First-principles data

When the etch step (*N)2TiF2 + H2O(g) → (*N)TiF2(OH) + *NH (H2O breaking the Ti-N back bond; once the site has reacted with 1 HF; Ti in place of the reacting Si atom; the site also has a dative bond to *NH2) on β-Si3N4(0001) slab capped with 6.0 NH2/nm² and 6.0 NH/nm² (periodic slab with a lateral area of 1.50 nm²) is calculated with r2SCAN+rVV10, the Ti-O distance at the transition state (a bond that the reaction forms) is 2.21 Å, the N-H distance at the transition state (a bond that the reaction forms) is 1.29 Å, the scissile O–H bond length in the transition structure is 1.22 Å, the scissile Ti–N bond length in the transition structure is 2.26 Å and the TS imaginary frequency (lower bound) is 863 cm^-1.